1. CuSnSb2 (space group I-42d): r2SCAN+rVV10 mean Bader charge (Cu) -0.06 e, mean Bader charge (Sn) 0.31 e, mean Bader charge (Sb) -0.12 e
2. Zr3CP (space group Cmcm): r²SCAN volume 16.7 Å³ per atom
3. BaSr8As6 (space group #148): r2SCAN+rVV10 elastic constant (C11) 69.7 GPa, elastic constant (C12) 31.1 GPa, elastic constant (C13) 31.0 GPa, elastic constant (C33) 22.2 GPa, elastic constant (C44) 30.4 GPa, elastic constant (C14) 0.0 GPa
4. Mg4Ir2AlSi (space group #187): r²SCAN (remark: metallic, and in good metals electrons carry most of the heat) bulk over shear modulus 1.82, longitudinal sound speed 5.34 km/s, transverse sound speed 3.01 km/s, mean sound speed 3.35 km/s, Debye temperature 387 K, minimum lattice thermal conductivity 0.95 W/(m K)
5. Pd3Au2In2 (space group #166): r²SCAN wavelength (dip in reflectance) 460 nm, reflectance (dip in reflectance) 42 %
6. CaPtP (space group I41md): r²SCAN states at the Fermi level per eV per atom of its element (Ca 3d) 0.16, states at the Fermi level per eV per atom of its element (Pt 5d) 0.27, states at the Fermi level per eV per atom of its element (P 3p) 0.38
7. Ta6RuRh5 (space group Immm): r²SCAN states at the Fermi level 0.76 per eV per atom
8. ScNiAs2 (space group #129): r²SCAN electrons per atom (filled shells, Sc 3d) 1.9, band centre from the Fermi level (filled shells, Sc 3d) -2.55 eV, electrons per atom (filled shells, Ni 3d) 8.9, band centre from the Fermi level (filled shells, Ni 3d) -2.12 eV, electrons per atom (filled shells, As 4s) 1.7, band centre from the Fermi level (filled shells, As 4s) -11.55 eV
9. Ti4GeC2 (space group #63): r²SCAN elastic constant (C11) 327 GPa, elastic constant (C12) 135 GPa, elastic constant (C13) 116 GPa, elastic constant (C22) 287 GPa, elastic constant (C23) 127 GPa, elastic constant (C33) 308 GPa
10. BaLaSe2 (space group #194): r2SCAN+rVV10 mean Bader basin volume (Ba) 29.2 Å³, mean Bader basin volume (La) 23.6 Å³, mean Bader basin volume (Se) 36.4 Å³
11. ErNiGa2 (space group #63): r²SCAN interband ε2 (3 eV) 12, interband ε2 (5 eV) 9.1
12. K3TiO3(NH2) (space group #2): r²SCAN calculated least direct gap 4.40 eV
13. Rh4ZnAl5 (space group #123): r²SCAN width of hyperbolic range 0.00 eV, mean interband ε2 from 800 to 2500 nm 33
14. Ag14AuSn (space group #38): r²SCAN states at the Fermi level per eV per atom of its element (Ag 4d) 0.045, states at the Fermi level per eV per atom of its element (Au 5d) 0.085, states at the Fermi level per eV per atom of its element (Sn 5s) 0.10, states at the Fermi level per eV per atom of its element (Sn 5p) 0.61
15. Sc3MnC4 (space group #71): r²SCAN mean Bader basin volume (Sc) 9.6 Å³, mean Bader basin volume (Mn) 12.1 Å³, mean Bader basin volume (C) 12.6 Å³
16. CuPt2Se4 (space group #10): r²SCAN electrons per atom (filled shells, Cu 3d) 9.7, band centre from the Fermi level (filled shells, Cu 3d) -2.31 eV, electrons per atom (filled shells, Pt 5d) 8.5, band centre from the Fermi level (filled shells, Pt 5d) -4.02 eV, electrons per atom (filled shells, Se 4p) 4.4, band centre from the Fermi level (filled shells, Se 4p) -4.00 eV
17. Sc3CoNi2 (space group P4/mmm): r²SCAN (remark: metallic, and in good metals electrons carry most of the heat) bulk over shear modulus 1.94, longitudinal sound speed 5.81 km/s, transverse sound speed 3.22 km/s, mean sound speed 3.58 km/s, Debye temperature 427 K, minimum lattice thermal conductivity 1.1 W/(m K)
18. Sc2Pt3Al9 (space group #15): r²SCAN nearest neighbours (Pt–Al) 2.49 Å, nearest neighbours (Sc–Al) 2.95 Å
19. C9H11ClN4 (space group P-1): r2SCAN+rVV10 elastic constant (C11) 18.3 GPa, elastic constant (C12) 7.5 GPa, elastic constant (C13) 3.1 GPa, elastic constant (C22) 15.4 GPa, elastic constant (C23) 8.5 GPa, elastic constant (C33) 27.1 GPa
20. Ba6Te3Se2S (space group #12): r2SCAN+rVV10 energy above hull 21 meV/atom, cohesive energy 4.69 eV/atom, density 4.98 g/cm³, formation energy with spin-orbit coupling -2.240 eV/atom
21. LaRhAs (space group #187): r²SCAN colour CIELAB (L*) 78, colour CIELAB (a*) -4, colour CIELAB (b*) 21, colour CIELAB (C*) 22
22. La2PdCuGe4 (space group #38): r²SCAN field gradient Vzz (Pd) 1.59 ×10²¹ V/m², field gradient's asymmetry (Pd) 0.52, quadrupole coupling size (Pd) 25.4 MHz, highest NQR line (Pd) 7.27 MHz, field gradient Vzz (Cu) -0.65 ×10²¹ V/m², field gradient's asymmetry (Cu) 0.42
23. Fe3(PO4)2(OH)3 (space group Pbcn): r2SCAN+U distance to the next valence band of its spin 0.00 eV
24. Ag2HgGeTe2S2 (space group #42): r2SCAN+rVV10 mean Bader basin volume (Ag) 23.2 Å³, mean Bader basin volume (Hg) 28.1 Å³, mean Bader basin volume (Ge) 16.7 Å³, mean Bader basin volume (Te) 36.3 Å³, mean Bader basin volume (S) 26.5 Å³
25. CrNiP (space group #62): r²SCAN bulk modulus 172 GPa
26. BaMgAuGa2 (space group #44): r²SCAN permittivity at 633 nm (ε1) 6.5, permittivity at 633 nm (ε2) 29
27. PdAuSn6 (space group C2/m): r²SCAN volume 27.1 Å³ per atom
28. BaCo(SeO3)2 (space group C2/c): r2SCAN+U mean spins with what they induce (Co) 3 μB
29. NiMn3Sn2(PO4)6 (space group #1): r2SCAN+U mean Bader basin volume (Ni) 9.0 Å³, mean Bader basin volume (Mn) 8.7 Å³, mean Bader basin volume (Sn) 11.1 Å³, mean Bader basin volume (P) 2.9 Å³, mean Bader basin volume (O) 15.0 Å³
30. ZrVO4 (space group #14): r2SCAN+U electron density of states mass 2.4 m_e, effective density of conduction states at 300 K 9.6e+19 per cm³, distance to the next conduction band of its spin 0.32 eV, hole mass 10 m_e, hole density of states mass 26 m_e, effective density of valence states at 300 K 3.4e+21 per cm³
31. PtGe2 (platinum digermanide) (space group #2): r²SCAN states at Fermi level with spin-orbit coupling 0.27 per eV per atom
32. VFeBeAl (space group F-43m): r2SCAN + spin-orbit coupling valence spin splitting 23 meV, conduction spin splitting 0.00 meV